(0001)-oriented α-Al₂O₃ with a hydroxylated surface, 15.3 bridge-bonded OH per nm², reaction O-H* + O-MoF5* → (O)2MoF4* + HF (later ligand exchange; following O-H* + MoF6 → O-MoF5* + HF; the grafted Mo is bonded to one O of the surface), 1.37 nm² surface cell by HSE06-D3(BJ)//r2SCAN+rVV10 (remark: not checked against measurements) -> reaction energy including product desorption 1.10 eV, energy of reaction to the separated products, best of the sites examined 0.59 eV, ΔE_rxn (adsorbed products, before desorption) 0.47 eV, energy of desorption of the gaseous product 0.62 eV
SrIr₂B₂ (space group Fddd, #70), structure optimized with r2SCAN, axes chosen so that c > b > a by DFT (PBEsol) -> ⟨v_F⟩ 4.51 ×10⁵ m/s
dried amorphous SiO2, with strained, exposed Si and 1.4 free OH per nm², Cl atom (bonded to Si of the surface) of reacted HfCl4 (split into Cl3Hf (on O) and Cl (on Si)), coverage 0.69 per nm² by r2SCAN on r2SCAN+rVV10 geometries (remark: one small patch, and a learned potential made the glass; the surface is metastable, as it has a lower form; other products may be lower) -> Bader atomic charge q(Cl) in the electronic ground state -0.76 e, Bader charge on Cl in the core-hole state, including the charge of the hole 0.05 e, Bader electrons gained by the adsorbate upon core-hole creation (overestimates the charge transfer) 0.17
polar Pca2₁ phase of ZrO₂ with 6.25 cat.% Gd and compensating vacancies on 1.56% of O sites, coherent with the (111) plane of the polar phase at +2% biaxial strain, in its own most stable orientation, one SQS supercell (Zr₃₀Gd₂O₆₃) by r2SCAN meta-GGA (remark: not checked against measurements) -> shortest lattice parameter of the pseudocubic cell 5.140 angstrom, length of the middle pseudocubic axis 5.174 angstrom, largest pseudocubic lattice parameter 5.334 angstrom
Mo₃Al (space group Pm-3n, #223), off-center N_Al by r2SCAN meta-GGA -> Ω_rel (supercell size: 216 sites) -2.6 Å³, shortest defect–Mo distance 1.95 angstrom, displacement of the N defect atom from its site center 1.04 angstrom
zinc-blende AlAs (space group F-43m), Se on As's site by r2SCAN with HSE06 band edges + a hydrogenic model with r2SCAN's band mass (remark: this method missed its lab check) -> (+/0) charge transition level above the VBM 2.05 eV, (+/0) charge transition level below the CBM 0.04 eV
the gas-phase reaction Al(CH3CH(CH3)O)Cl2 → Al(CH3CHO)Cl2 + CH3 by PBE0-D3(BJ) (remark: not checked against measurements) -> molar reaction enthalpy at 298 K 349.5 kJ/mol, ΔS at 298 K and 1 bar 179 J/(mol K)
a Si dangling bond (backed by three N) with added H near the interface of SiO2 on Si3N4, 6.8 Å into the amorphous Si3N4 from interface 1 by HSE06 hybrid DFT (remark: one site in one model; shallow levels aren't counted; a lower structure may be missing) -> equilibrium charge state over the entire bandgap of amorphous Si₃N₄ 0.00 e
amorphous HfO₂ at zero adsorbate coverage, ligand transfer O* + PCl3 → O-PCl2* + Cl*, which hands Cl to a top Hf atom (originally bonded to 5 O), 1.19 nm² surface cell by RPBE//r2SCAN+rVV10 (remark: not checked against measurements; one patch of a glass that a learned potential made) -> ΔE from the separated reactants to the product -1.26 eV, E_rxn at the lowest-energy site found, separated reactants → product -1.84 eV
deprotonation of aqueous [Co(C₃H₄N₂)(H₂O)₅]³⁺ to give [Co(C₃H₄N₂)(OH)(H₂O)₄]²⁺ and H⁺, ligand, in any protonation state: pyrazole by ωB97M-V/SMD//B3LYP-D4 with no outer waters and a literature proton hydration energy (remark: this method missed its lab check; the method's mean absolute error on like measurements is 4.1 log units) -> pK_a at 25 °C -7.2, standard Gibbs free energy change for the reaction at 25 °C -41.4 kJ/mol
rutile-type TiO₂–SnO₂ superlattice with (100) interfaces, 3 and 3 cation planes in turn, stress-free, space group P2, the ideal rutile cell's axes, single domain at 0 K and fixed strain by DFT-LDA (remark: the same calculation in r2SCAN+rVV10 missed its lab check; the cell is polar, so this may be a frozen ferroelectric's response; undoped rutile TiO2 comes out much too soft) -> ε_r (E ⊥ layers, between ±1 MV/cm) 21.3, electric-field-induced polarisation along the stacking direction at 1 MV/cm 1.80 μC/cm2, W_st (1 MV/cm, E ⊥ layers) 0.90 J/cm³
gas-phase dissociation GeCl2(NHMe2) → GeCl2 + HNMe2 by r2SCAN-D4//ωB97X-D3(BJ) (remark: not checked against measurements) -> BDE(0 K) 1.19 eV
gas-phase dissociative ionization e⁻ + Ir(NMe2) → Ir + NMe2⁺ + 2 e⁻ by ωB97M-V//ωB97X-D3(BJ) (remark: not checked against measurements; a ground state's spin is unsure; the ion is taken intact, though it has a lower isomer) -> thermodynamic energy threshold E_thr at 0 K 11.56 eV
Si(100)-2×1 slab with one OH on every dimer atom on one side of the row and one H on every dimer atom on the other, reaction O-H* + BCl3 → O-BCl2* + HCl (first ligand exchange), 1.18 nm² supercell by transition-state theory on rev-vdW-DF2//r2SCAN+rVV10 (remark: r2SCAN+rVV10 missed its lab check on barriers) -> log10 surface reaction rate constant (s⁻¹, from the adsorbed state, 400 °C) 6.5
clean Si0.75Ge0.25(001)-2×1, band of the Si-H stretch of SiH bonded to Ge and two Si (one mode per cell) at the reacting site after the step Si2H6(g) → Si2H5* + H* (at the two atoms of one dimer (bare Si and bare Si)), cell area 2.4 nm² by rev-vdW-DF2 (remark: not checked against measurements; the product may have lower forms) -> infrared intensity I_⊥ (per cell, field perpendicular to the surface plane) 11 km/mol
Al(CH₃)I₂ adsorbed on the Al-terminated Al₃Ta(110) surface by detailed balance with unit sticking on optB88-vdW//rev-vdW-DF2 (remark: the same calculation in rev-vdW-DF2 missed its lab check on binding energies) -> log10 k_des (s⁻¹) at 200 °C -4.6, log10 k_des (s⁻¹) at 300 °C -0.7, log10 k_des (s⁻¹) at 400 °C 1.9
junction formed by inserting 7 atomic layers of hexagonal close-packed ruthenium (0001) between two (110) faces of body-centered cubic molybdenum, films in order from the bottom, supercell of 14/15/14 surface cells, strained ≤ 1.8% to match, close-packed rows of each film at 11° then 11° to those of the film below by r2SCAN meta-GGA (remark: an idealized interface) -> interlayer spacing at the Ru/top Mo interface 2.27 angstrom, minimum Ru–Mo distance between the Ru and the top Mo 2.44 angstrom
homogeneous gas-phase silylation step AlF₃ + SiH₂Cl₂ → Al(SiHCl₂)F₂ + HF by PBE0-D3(BJ)//ωB97X-D3(BJ) (remark: not checked against measurements) -> ΔH of reaction at 298 K 155.8 kJ/mol
gas-phase dissociative electron attachment e⁻ + ReO3(OMe) → ReO2(OMe) + O⁻ by B2GP-PLYP-D3(BJ)//ωB97X-D3(BJ) (remark: not checked against measurements) -> thermodynamic energy threshold E_thr at 0 K 4.69 eV
AlN(10-10) with adsorbed NH₂ (one per top Al) and H (one per top N), reaction N-H* + SiH2Cl2 → N-SiH2Cl* + HCl (first ligand exchange), 0.93 nm² surface cell by r2SCAN+rVV10 (remark: this method missed its lab check on barriers; a barrierless path may exist; a higher saddle may lie on the way; the saddle may be that of another motion) -> energy barrier measured from the adsorbed state 1.29 eV, E_TS relative to separated reactants 0.27 eV, backward barrier from an intermediate 1.52 eV, effective energy barrier including the desorption step (largest climb from any state to any later state) 1.29 eV
disordered RuO₂ on Ru(0001) with an OH density of 3.8 nm⁻² (ruthenium native-oxide model), reaction SiMe3(NMe2) → SiC5H15N(H)* (in which the surface's O-H bond parts, with what it took from the surface in brackets; SiMe3(NMe2) = (dimethylamino)trimethylsilane), 10 Pa gas pressure, 1.57 nm² cell by transition-state theory on rev-vdW-DF2//r2SCAN+rVV10 (remark: this method missed its lab check on sticking probabilities; includes a change of the surface's moments; includes a rearrangement of the surface; its electronic state is in doubt; no saddle was found; one patch of a glass that a learned potential made; the product can fall back, so it assumes a further step that takes 1 s) -> log10 of the net turnover frequency in s⁻¹ at 150 °C, neglecting competing reactions 0.4, log10 of the net turnover frequency in s⁻¹ at 250 °C, neglecting competing reactions -2.3, log10 of the net turnover frequency in s⁻¹ at 350 °C, neglecting competing reactions -4.2, log10 of the net turnover frequency in s⁻¹ at 450 °C, neglecting competing reactions -5.5
interstitial O in non-crystalline InGaZnO₄, charge -1, with O bonded to Zn at 1.90 Å, Ga at 1.96 Å, In at 2.63 Å by r2SCAN meta-GGA (remark: a learned potential made the glass) -> Bader charge on that O atom -0.94 e
otherwise clean Si0.5Ge0.5(001)-2×1, strained to the lattice of Si (−2.0%), reaction SiH2CH3* → SiH2* + CH3* (decomposition of an adsorbed fragment; the group's CH3 moves to a surface Si atom that is three or more bonds from its site, and its Si atom bonds to a surface Ge atom that is two bonds from its site) at the two atoms of one dimer (Si-SiH2CH3 and Si-H), 2.36 nm² cell by RPBE//r2SCAN+rVV10 (remark: not checked against measurements; one random arrangement of the alloy) -> ΔE_rxn, product at the best site found -0.24 eV
C (space group Fd-3m), Al on C's site, net spin 1 μB at charge 0 and 0 μB at charge -1 by HSE06 hybrid DFT (remark: such values missed their lab check) -> E(q = 0, R_eq of q = -1) − E(q = 0, R_eq of q = 0) 0.20 eV, Huang–Rhys factor for lattice relaxation after the charge-state change -1 → 0, evaluated in charge state 0 1.8, effective vibrational energy ħΩ of the charge 0 state along the 0/-1 configuration coordinate 108 meV, E(q = -1, R_eq of q = 0) − E(q = -1, R_eq of q = -1) 0.25 eV, Huang–Rhys factor for lattice relaxation after the charge-state change 0 → -1, evaluated in charge state -1 2.0, effective vibrational energy ħΩ of the charge -1 state along the 0/-1 configuration coordinate 123 meV
monoclinic P21/c HfO₂ with 3.12% cation-site Mn doping and 1.56% of O sites vacant for charge compensation, σ = 0, single SQS configuration, Hf₃₁MnO₆₃ by HSE06 hybrid DFT (remark: not checked against measurements) -> ⟨ε_∞⟩ 4.23
gas-phase reaction VI → V + I by PBE0-D3(BJ) -> V-L bond length in the reactant (L = leaving ligand, bound through I) 2.577 angstrom, total Wiberg-Mayer bond order to the leaving ligand 0.80, reciprocal of the compliance constant of the bond that breaks 137 N/m, q_Bader(leaving ligand) in the reactant -0.64 e, unrelaxed electronic dissociation energy 360 kJ/mol
polar o-phase (Pca21) ZrO₂ (110) film with 8 layers of metal ions and vacuum on both sides, biaxially strained by +3%, bare surfaces, polar axis [001] by HSE06 on r2SCAN+rVV10 geometries (remark: not checked against measurements; the k-mesh can miss a band edge) -> electron affinity from the bulk CBM, averaged over both surfaces 1.38 eV
tetragonal TaRu, r²SCAN geometry by LAK + Boltzmann transport with a constant mean free path (remark: not checked against measurements; the lattice has imaginary phonons at 295 K in one or more functionals) -> transverse orbital magnetoresistance Δρ/ρ at Bλ = 100 T nm (averaged over three axes) 0.40 %, transverse orbital magnetoresistance Δρ/ρ at Bλ = 1000 T nm (averaged over three axes) 18 %, orbital Δρ/ρ (B ∥ I, three-axis average, Bℓ = 100 T nm) 0.18 %, orbital Δρ/ρ (B ∥ I, three-axis average, Bℓ = 1000 T nm) 6.9 %
the reaction Ta(NH2)Cl4* → Ta(HCl)(NH)Cl3* on N-terminated ε-TaN(10-11) by harmonic transition-state theory on r2SCAN+rVV10//rev-vdW-DF2 (remark: the same calculation in rev-vdW-DF2 missed its lab check on barriers; the barrier may be far too high, as the path may not begin at the reactant's lowest pose) -> decadic logarithm of the backward rate coefficient in s⁻¹ at 300 °C 9.1
vitreous Si₃N₄, reaction Si-N + HF → Si-F + H-N of one molecule with one Si-N bond, single typical site: bond length 1.75 Å, Si under attack with 4 N neighbors, departing N with 3 Si neighbors and angles to the bond of 113° and 123° by rev-vdW-DF2 on r2SCAN+rVV10 geometries (remark: the same calculation in r2SCAN+rVV10 missed its lab check on reaction energies; a learned potential made the glass; other bonds change too; the molecule splits at another bond first; the attacked bond doesn't fully break) -> net reaction energy E_rxn (reference: molecule in vacuum and empty glass matrix, negative values favorable) 0.02 eV
rs-GaN with 41.7 cation% Sc, σ = 0, single SQS configuration, Ga₂₈Sc₂₀N₄₈ by r2SCAN+rVV10 (remark: this method missed its lab check) -> relative energy with respect to the wurtzite phase 192.6 meV per formula unit
initially bare Mo(110), after adsorbing 14.3 Br per nm², reaction Br(g) → Br(surface), 0.84 nm² cell by RPBE//r2SCAN+rVV10 (remark: r2SCAN+rVV10 missed its lab check; a rebuilt layer, which a real surface needn't reach) -> mean energy of reaction for building up this coverage from zero -2.22 eV